| compound | case | method | a_iso(¹⁷O) [MHz] | ¹⁷O dipolar hyperfine coupling T (A∥ = a_iso + 2T) [MHz] | e²qQ/h for ¹⁷O [MHz] | integrated spin magnetization in the atom's Voronoi volume [electrons] |
|---|---|---|---|---|---|---|
| m-hafnium dioxide | Nb_Hf-Fᵢ pair, charge -1, spin 1/2, about C1 symmetry, nucleus: O with 1 Nb at 2.02 Å and 2 Hf at 2.08 to 2.13 Å, 2.02 Å from the atom with the most spin | PBEsol on HSE06 geometries | 3.42 | -3.31 | -1.94 | 0.024 |